PBE0 gives normal spinel dimagnesium titanate a calculated direct band gap of 6.975 eV.
RPBE gives AgGaSi (F-43m) (remark: without LO-TO splitting) a highest optical phonon frequency at Γ of 197 cm⁻¹.